VPt₂Se₄Te₂ [C2/m]
functional: optPBE-vdW
total magnetic moment per atom: 0.17 μB/atom

CsScS2 [P63/mmc], -1.5% uniaxial strain along [1-100]
functional: DFT-LDA
calculated band gap Eg: 1.46 eV

CdZn₄S₃Te₂ [R3m], under biaxial strain of -0.75% in the (112̄0) plane
functional: PET-OMAD-S (machine-learned potential)
average volume per atom: 23.5 Å³/atom

ZrPtNiGa [P6̄m2]
functional: DFT (PBEsol)
E_form: -0.81 eV per atom

Zr2Pb2CGe3 [Pmm2]
functional: HSE06 hybrid DFT
average volume per atom: 26.1 Å³/atom

Ta₂Co [I4/mcm], under biaxial strain of -1% in the (110) plane
functional: HSE06 hybrid DFT
calculated band gap Eg: 0.00 eV
experiment: unstrained Ta2Co (C16, I4/mcm): band gap 0 eV (a metal, no gap)

CaVZnF₆ [P312]
functional: CAM-B3LYP
remark: without LO-TO splitting
highest optical phonon frequency at Γ: 453 1/cm

Rb2ZrClI3Br2 [Cm]
functional: DFT-LDA
remark: doubtful: the cell and its end members may not have kept one structure
mixing energy relative to Rb₂ZrClBr₅ and Rb₂ZrClI₅ in the I4mm structure: -8.991 meV/atom

β-magnesium diphosphate [C2/m]
functional: TASK
calculated band gap Eg: 8.39 eV

InGa₃NP₂As [Pmm2], under biaxial strain of +1.5% in the (001) plane
functional: evGW0@r2SCAN
calculated minimum direct band gap: 0.735 eV

Co₄CuAgAl₂ [Cmmm], under biaxial strain of +1.5% in the (001) plane
functional: PET-OMat-S (machine-learned potential)
remark: without LO-TO splitting
highest optical phonon frequency at Γ: 328 1/cm

InSnO₃ [P3̄1m]
functional: rVV10
bulk modulus B: 78 GPa

Cs₂SiS₃ [C2/m], ε_[010] = -0.75%, uniaxial
functional: DFT (PBEsol)
ε(0): 8.1

TiPt₂Se₃Te₃ [P3m1]
functional: HSE12+SOC
density of states N(E) averaged over approximately EF ± 0.2 eV: 0.134 states/eV per atom

V₂IrC [R3m]
functional: DFT (PBEsol)
Debye temperature ΘD from the average sound velocity: 556.0 K

SrLiAs [P6̄m2]
functional: HISS+SOC
lowest zone-centre optic mode frequency (negative when imaginary): 100.1 1/cm